| Compound | Theory | Remark | Result |
|---|---|---|---|
| Σ41 (910)[001] symmetric tilt grain boundary in fcc Cu | RPBE | the same calculation in r2SCAN missed its lab check; may depend on the cell's size | specific grain boundary energy 0.625 J/m^2 |
| Σ41 (540)[001] symmetric tilt grain boundary in CsCl-type IrAl | PBEsol | not checked against measurements; a lower structure may exist; may depend on the cell's size | specific grain boundary energy 1.230 J/m^2 |
| Σ9 (114)[1-10] symmetric tilt grain boundary in rock-salt MgO | HSE06 | not checked against measurements | specific grain boundary energy 2.268 J/m^2 |
| Σ17 (223)[1-10] symmetric tilt grain boundary in CsCl-type NiAl | r²SCAN | not checked against measurements | interfacial energy of the grain boundary 1.091 J/m^2; Vxs/A 0.31 Å |
| the Σ83 (735)[11-2] symmetric tilt grain boundary in fcc Al | PBEsol | the same calculation in r2SCAN missed its lab check | specific grain boundary energy 0.578 J/m^2 |
| fcc Rh [111]-tilt asymmetric GB (0 1 1̄)/(5̄ 8 3̄) (38.2°) | r²SCAN | not checked against measurements | interfacial energy of the grain boundary 1.56 J/m^2 |
| the Σ13 (320)[001] symmetric tilt grain boundary in diamond-cubic Ge | PBEsol | not checked against measurements | specific grain boundary energy 0.460 J/m^2 |
| (314̄4) twin–matrix interface in MoP (structure type WC) | r²SCAN | not checked against measurements | interfacial energy of the grain boundary 1.652 J/m^2; Vxs/A 0.30 Å |
| Σ41 (910)[001] symmetric tilt grain boundary in bcc W | PBEsol | the same calculation in r2SCAN missed its lab check; may depend on the cell's size | specific grain boundary energy 1.919 J/m^2 |
| (3̄01) twin boundary in monoclinic HfO₂ | HSE06 | not checked against measurements; a lower structure may exist | specific grain boundary energy 1.659 J/m^2 |
| Σ67 (337)[1-10] symmetric tilt grain boundary in diamond-cubic C | PBEsol | not checked against measurements; a lower structure may exist | specific grain boundary energy 3.178 J/m^2 |
| Σ5 (310)[001] symmetric tilt CSL boundary in Ag (fcc) | r²SCAN | this method missed its lab check | interfacial energy of the grain boundary 0.552 J/m^2; Vxs/A 0.39 Å |